{"formula": "Pd9PtBi2", "sg": "P4/mmm", "xc": "r2SCAN meta-GGA", "density of states at the Fermi energy [per eV per atom]": 0.63}